First-principles data

Within SCAN, the (010) surface of Cd3STe2 (Imm2) (13.3 Å film) is found to have a calculated minimum direct band gap of 1.342 eV.